With DFT (r2SCAN), we obtain for Hf migration by the interstitial mechanism in β-Si3N4 (space group P63/m) (path: the lowest for long-range travel along one line, charge +2) (remark: the supercell may bias an open shell's anisotropy; not checked against measurements) a strain derivative of the migration barrier for biaxial strain in the (001) plane (tensile positive) of -64 meV/%, a smallest signed change in migration barrier per unit tensile strain over all orientations, uniaxial stress along [100] of -77 meV/% and a highest change in migration barrier per unit tensile strain over all orientations, uniaxial stress along [100] of 28 meV/%.

Calculations on the removal of one surface atom as H2O(g) on hydroxylated α-cristobalite SiO2(101) (4.9 single silanols/nm²) after adsorption of 0.6 HF/nm² (1.63 nm² supercell) with r²SCAN+rVV10 (remark: not checked against measurements; an upper bound) yield an energy required for removal at the least strongly held site found, any ligands being taken from the surface of 0.69 eV.

Calculations on a Ga atom (bonded to 4 O at 1.80 to 1.89 Å) in a-InGaZnO4 (cooling rate 3 K/ps) (quenched structure 4, no defects) with DFT (r2SCAN) (remark: such values missed their lab check; a learned potential made the glass) yield a C_Q(⁷¹Ga) of -19.0 MHz and a ηQ of 0.60.

Calculations on the reaction HfI4 → HfI3* + I* on hydroxylated (-111) surface of monoclinic ZrO2, with 4.5 bridging OH groups per nm² (surface cell area 1.33 nm²) with rev-vdW-DF2//r²SCAN+rVV10 (remark: r2SCAN+rVV10 missed its lab check on barriers) yield a TS energy relative to separated reactants of -2.34 eV.

With harmonic transition-state theory on rev-vdW-DF2, we obtain for the loss of one H atom from adsorbed H2O to the Mo(110) surface, leaving OH* and H*, at an oxygen precoverage of 15.2 atoms per nm² (supercell area of 1.12 nm²) (remark: this method missed its lab check on clean surfaces' barriers; the surface itself rearranges; the barrier may be too high, as the path starts above the reactants' lowest state; the layer rearranges into a higher form than its reference, and a lower one may exist) a log₁₀ of the forward rate constant kf (s⁻¹) at 200 °C of -29.2, a log₁₀ of the forward rate constant kf (s⁻¹) at 300 °C of -21.9, a log₁₀ of the forward rate constant kf (s⁻¹) at 400 °C of -16.9 and a log10 of the reverse reaction rate per site in s⁻¹ at unit coverages and 300 °C of -13.9.

With HISS, we obtain for interstitial hydrogen near the interface between amorphous HfO2 and the underlying amorphous Al2O3 (d = 4.5 Å from interface 2 into a-HfO2, bonding: 1 O (q = +1), 2 Hf (q = -1)) (remark: one site in one model; a metastable level in HSE06; the H stays a proton, with its electrons on the stack's own atoms; not converged with the cell's size; the same calculation in HSE06 missed its lab check) a 0/-1 trap level above the valence band edge of amorphous HfO2 of 2.60 eV.

With RPBE, we obtain for a cluster of 6 Rh atoms on Ru(0001) precovered with 0.25 ML of O at hcp sites in a (2×2) pattern (unreacted with the surface) (remark: the same calculation in r2SCAN+rVV10 missed its lab check; a larger cell may hold a lower, longer shape; rests on an intact structure that is metastable against reacting with the surface) an energy of the heaped or upright form less the flat-lying form of 0.91 eV.

Calculations on the bond scission of adsorbed CH3CH that gives CH3C* and H* on iridium (111) with harmonic transition-state theory on r²SCAN+rVV10//rev-vdW-DF2 (remark: the same calculation in rev-vdW-DF2 missed its lab check on barriers; the saddle is mainly another motion than the bond's breaking) yield a log₁₀ of the forward rate constant kf (s⁻¹) at 200 °C of 12.3, a log₁₀ of the forward rate constant kf (s⁻¹) at 300 °C of 12.3, a log₁₀ of the forward rate constant kf (s⁻¹) at 400 °C of 12.4 and a log10 of the reverse reaction rate per site in s⁻¹ at unit coverages and 300 °C of 2.1.

Calculations on tetragonal (P42/nmc) HfO2 with La on 12.5% of the cation sites and W on 6.25% of the cation sites (stress-free, one quasi-random Hf26La4W2O64 cell) with DFT (r2SCAN) (remark: the same calculation in r2SCAN+rVV10 missed its lab check; the tetragonal cell is distorted, and is tetragonal only on average) yield an energy above the polar orthorhombic phase (Pca2_1) of -19.5 meV per formula unit.

With transition-state theory on rev-vdW-DF2//r²SCAN+rVV10, we obtain for bis(ethylcyclopentadienyl)ruthenium adsorbed on a full inhibitor layer of acetic acid (bound by AcOH + OH* → C2H3O2* + H2O; 6.7 per nm²) on amorphous HfO2 with 6.7 OH/nm² (at a gas pressure of 10 Pa, in a 1.19 nm² simulation cell) (remark: not checked against measurements; one patch of a glass that a learned potential made; with estimated vibrations) a base-10 logarithm of the equilibrium fractional coverage of the intact adsorbate at 250 °C, without reactions of -8.9.

With transition-state theory on r²SCAN+rVV10, we obtain for the etch step (*O)2(*SiH)SiF + HF(g) → (*O)2SiF2 + *SiH2 (HF breaking the Si-Si dimer bond; O inserted in two of its back bonds) on Si(100)-(2×1), with one H on each dimer atom (1.18 nm² cell) (remark: this method missed its lab check on barriers) a log10 r (r in s⁻¹ per free site) from the gas phase at 1 Torr, 25 °C of -16.7, a log10 r (r in s⁻¹ per free site) from the gas phase at 1 Torr, 250 °C of -8.3, a log10 r (r in s⁻¹ per free site) from the gas phase at 1 Torr, 600 °C of -3.7, a log10 k_ads→TS (s⁻¹) at 25 °C, adsorbed state as reactant of -11.8, a log10 k_ads→TS (s⁻¹) at 250 °C, adsorbed state as reactant of -1.6 and a log10 k_ads→TS (s⁻¹) at 600 °C, adsorbed state as reactant of 3.8.

With r²SCAN + T-matrix and Boltzmann transport, we obtain for the Ca(Ge) defect in Ge (charge state -2, Ca relaxed off-center, resembling an interstitial–vacancy pair, free-carrier scattering neglected) (remark: this method missed its lab check on dopants that give free carriers) a κL at 300 K with 1 × 10¹⁷ defects/cm³ of 60.2 W m-1 K-1, a phononic thermal conductivity at 300 K with 1 × 10¹⁸ defects per cubic centimeter of 58.4 W m-1 K-1, a lattice thermal conductivity (LTC) with 1 × 10^19 defects/cm^3 at T = 300 K of 47.8 W m-1 K-1 and a lattice contribution to the thermal conductivity at 300 K with 1 × 10²⁰ defects per cm³ of 24.4 W m-1 K-1.

With transition-state theory on ωB97M(2)//PBE0-D3(BJ), we obtain for the gas-phase reaction TaMe5 + HF → TaMe4F + CH4 (remark: not checked against measurements; the reactants first form a complex; the barrier from the reactants' complex may be much higher) a decadic logarithm of the rate per molecule (s⁻¹) at T = 200 °C with 100 Pa of the co-reactant of 3.5, a decadic logarithm of the rate per molecule (s⁻¹) at T = 300 °C with 100 Pa of the co-reactant of 3.4 and a decadic logarithm of the rate per molecule (s⁻¹) at T = 400 °C with 100 Pa of the co-reactant of 3.3.